[HSE06] MgHfZn₆ [P4/mmm] (remark: doubtful: it includes the strain energy of another functional's geometry): formation energy = -0.07 eV per atom
[MACE-MPA-0 (machine-learned potential)] Li₃AlGa₂O₆ [P3̄1m]: formation energy = -2.27 eV per atom
[r²SCAN+rVV10] NbMoSe₃Te [P3m1]: formation energy = -0.72 eV per atom
[LDA] SrTaNO₂ [Ima2] (remark: doubtful: it includes the strain energy of another functional's geometry): formation energy = -2.80 eV per atom
[PBEsol] Cs₂Y₂MgCdSe₆ [Amm2]: formation energy = -1.48 eV per atom
[LDA] LaBiO2S [I4mm]: formation energy = -2.29 eV per atom
[PBEsol] Mg₂BiN₃ [Cmc2₁] (remark: doubtful: two programs disagree under PBEsol): formation energy = -0.14 eV per atom
[PBEsol] ZrGeO₄ [I4̄m2]: formation energy = -2.52 eV per atom
[OFR2] MoNi₃ [P6₃/mmc]: formation energy = -0.04 eV per atom
[PET-OMat-S (machine-learned potential)] Ga₃As₂Sb [P6₃mc]: formation energy = -0.23 eV per atom
[HSE06] CdHg₂Be₂O₅ [R3m] (remark: doubtful: it includes the strain energy of another functional's geometry): formation energy = -1.07 eV per atom
[r²SCAN-L] ZrSe3 [P21/m] (remark: doubtful: it includes the strain energy of another functional's geometry): formation energy = -1.17 eV per atom
[PET-OMat-S (machine-learned potential)] Ir₂PtNi [I4̄m2]: formation energy = 0.00 eV per atom
[HSE06] MoVB₄ [P6/mmm] (remark: doubtful: it includes the strain energy of another functional's geometry): formation energy = -0.54 eV per atom
[LDA] SnAgGe [F4̄3m]: formation energy = 0.14 eV per atom
[PBEsol] In₄NAs₂P [P3m1]: formation energy = 0.01 eV per atom
[PET-MAD-S 1.6 (machine-learned potential)] AlGaPBi [Cc]: formation energy = -0.25 eV per atom
[SOGGA11] K₂TeBr₄I₂ [I4/m]: formation energy = -0.86 eV per atom
[LDA] CsK2OI [P4/mmm]: formation energy = -1.63 eV per atom
[PBEsol] Rb₂TeSOF₄ [Cm]: formation energy = -1.86 eV per atom
[r²SCAN+rVV10] YNi₄Al [Cmmm]: formation energy = -0.49 eV per atom
[PBEsol] Ir₃Si [P4/mmm]: formation energy = -0.18 eV per atom [expt.: Ir3Si (I4/mcm): formation enthalpy = -36.7 kcal/mol, or -0.398 eV/atom (298 K)]
[r2SCAN] NiRhCu8 [P2/m]: formation energy = 0.01 eV per atom
[HSE06] Ca2Cu3Sn [R-3m] (remark: doubtful: it includes the strain energy of another functional's geometry): formation energy = -0.21 eV per atom
[PBEsol+D3] Sr₃CaS₄ [P4/mmm]: formation energy = -2.41 eV per atom
[SCAN] Ga2Al3P3As2 [Imm2] (remark: doubtful: it includes the strain energy of another functional's geometry): formation energy = -0.57 eV per atom
[PBEsol] Fr₂Ag₅AuS₄ [C2/m]: formation energy = -0.42 eV per atom
[r2SCAN] LiInS₂ [I4₁/amd]: formation energy = -1.07 eV per atom
[r²SCAN+SOC] K₂AcSbSe₄ [P2/m]: formation energy = -1.42 eV per atom
[HSE06] AgMnInSe₃ [P1]: formation energy = -0.71 eV per atom
[r2SCAN] GeSi₁₁ [P4̄m2]: formation energy = 0.00 eV per atom
[rVV10] HfWS₂Se₂ [C2/m]: formation energy = -0.89 eV per atom